Calculated properties

With HSE06, we obtain for tellurium at a substitutional site paired with the vacancy in silicon (charge +1, spin 1/2, about Cs symmetry, nucleus: Te with 3 Si at 2.59 to 2.60 Å, part of the defect, 3.74 Å from the atom with the most spin) a net unpaired spin inside the atomic Voronoi polyhedron of 0.012 electrons, a s contribution to the site's PAW-sphere spin magnetisation of 0.002 electrons, a local p-channel spin population (PAW-sphere projection) of -0.001 electrons and a d-orbital spin population in the atom's PAW sphere of 0.003 electrons.
Calculations on Zr on Hf's site in monoclinic HfO2 in P21/c (charge -1, spin 1/2, about C1 symmetry, nucleus: Hf with 7 O at 2.06 to 2.25 Å, 3.41 Å from the atom with the most spin) with HSE06 yield a net unpaired spin inside the atomic Voronoi polyhedron of 0.027 electrons, a s contribution to the site's PAW-sphere spin magnetisation of 0.001 electrons and a d-orbital spin population in the atom's PAW sphere of 0.026 electrons.
Calculations on silicon-site boron paired with silicon-site carbon in beta-silicon nitride in No. 176 (charge 0, spin 1/2, about C1 symmetry, nucleus: Si with 4 N at 1.72 to 1.73 Å, 1.72 Å from the atom with the most spin, the higher in isotropic coupling's size of 2 such) with PBEsol on HSE06 geometries yield a net unpaired spin inside the atomic Voronoi polyhedron of 0.009 electrons.
Calculations on carbon-site boron paired with the hydrogen interstitial in 4H-silicon carbide in No. 186 (4H polytype, charge -1, spin 1/2, on the quasi-cubic site of C, about Cs symmetry, nucleus: Si with 3 C at 1.89 to 1.91 Å and 1 B at 1.93 Å, 2.9 Å from the atom with the most spin, mean of 2 alike) with DD-PBE0 on HSE06 geometries (remark: this charge is never the stable one) yield a net unpaired spin inside the atomic Voronoi polyhedron of 0.048 electrons.
Calculations on B on Si's site next to interstitial Cu in alpha-quartz SiO2 in P3221 (charge -1, spin 1/2, about C2 symmetry, nucleus: Si with 4 O at 1.65 to 1.71 Å and 1 Cu at 2.34 Å, 2.34 Å from the atom with the most spin) with PBEsol on HSE06 geometries (remark: this charge is never the stable one) yield a net unpaired spin inside the atomic Voronoi polyhedron of 0.186 electrons.
With HSE06, we obtain for oxygen-site fluorine in cubic yttrium oxide in No. 206 (charge 0, spin 1/2, about C1 symmetry, nucleus: Y with 6 O at 2.28 to 2.34 Å, 3.71 Å from the atom with the most spin) (remark: this charge is never the stable one) a net unpaired spin inside the atomic Voronoi polyhedron of 0.115 electrons, a s contribution to the site's PAW-sphere spin magnetisation of 0.006 electrons, a local p-channel spin population (PAW-sphere projection) of 0.012 electrons, a d-orbital spin population in the atom's PAW sphere of 0.060 electrons and a f-projected spin magnetization within the atom's PAW sphere of 0.002 electrons.
With DD-PBE0 on HSE06 geometries, we obtain for an oxygen self-interstitial in monoclinic HZO in No. 7 (polar orthorhombic phase, Hf and Zr in alternate (001) planes, charge +1, spin 1/2, about C1 symmetry, nucleus: Hf with 7 O at 2.04 to 2.22 Å, 2.14 Å from the atom with the most spin) (remark: this charge is never the stable one) a net unpaired spin inside the atomic Voronoi polyhedron of -0.003 electrons.
Calculations on titanium-site iron in anatase titanium dioxide (charge +2, spin 2, about Cs symmetry, nucleus: Fe with 6 O at 1.78 to 1.90 Å, part of the defect and with the most spin) with r²SCAN on HSE06 geometries (remark: a lower, rearranged state exists) yield a net unpaired spin inside the atomic Voronoi polyhedron of 2.425 electrons.
Calculations on oxygen-site nitrogen paired with the hydrogen interstitial in c-indium oxide (charge +1, spin 1/2, about C1 symmetry, nucleus: In with 5 O at 2.14 to 2.32 Å and 1 N at 2.15 Å, 2.15 Å from the atom with the most spin) with DD-PBE0 on HSE06 geometries (remark: this charge is never the stable one) yield a net unpaired spin inside the atomic Voronoi polyhedron of -0.005 electrons.
Calculations on gallium-site silicon paired with an oxygen self-interstitial in monoclinic IGZO in No. 10 (Ga and Zn ordered in rows, charge 0, spin 1/2, about C1 symmetry, nucleus: Si with 5 O at 1.70 to 1.74 Å, part of the defect, 1.7 Å from the atom with the most spin) with HSE06 (remark: this charge is never the stable one) yield a net unpaired spin inside the atomic Voronoi polyhedron of -0.013 electrons, a s contribution to the site's PAW-sphere spin magnetisation of -0.004 electrons, a local p-channel spin population (PAW-sphere projection) of -0.007 electrons and a d-orbital spin population in the atom's PAW sphere of -0.003 electrons.